Computed values

According to r2SCAN, Ca2Sc4P3O2 [I4/mmm, #139] has a bulk modulus of 98 GPa.
According to r2SCAN, LaCuO3 [Pm-3m, #221] has a mean net atomic charge of La from Bader analysis of 2.18 e, a mean net atomic charge of Cu from Bader analysis of 1.42 e and a mean net atomic charge of O from Bader analysis of -1.20 e.
According to r2SCAN, Mg4Pt2AgAu [R-3m, #166] has a 5d orbital population per Pt atom (occupied states) of 9.5, a centroid of the occupied Pt 5d PDOS (E_F = 0) of -3.13 eV, a 4d orbital population per Ag atom (occupied states) of 9.9, a centroid of the occupied Ag 4d PDOS (E_F = 0) of -5.49 eV, a 5d orbital population per Au atom (occupied states) of 9.8 and a centroid of the occupied Au 5d PDOS (E_F = 0) of -5.22 eV.
At the r²SCAN+rVV10 level, Ta2PtSe6 [C2/m] shows a stiffness matrix element C44 of 16.1 GPa, a stiffness matrix element C55 of 15.9 GPa, a stiffness matrix element C66 of 10.4 GPa, a stiffness matrix element C15 of 4.8 GPa, a stiffness matrix element C25 of 2.4 GPa and a stiffness matrix element C35 of 14.1 GPa.